Calculations on rhombohedral KRbF$_2$ in R$\bar{3}$m with DFT (r2SCAN) yield a mean electron effective mass of 0.51 m_e.